Computed values

[r2SCAN meta-GGA] Cd2InAl3O8 (Cm), Ag substituting for Cd (site 2 of 2), 1 in 4: net spin moment of the cell = 1 μB, largest spin moment on one atom = 0.311 μB
[PBEsol+DMFT] TaNbW2S8 (P-6m2), N_S center (site 2 of 4), 1 in 24: largest lasting moment of a d shell in the paramagnet = 0.229 μB, largest instantaneous moment of a d shell = 1.688 μB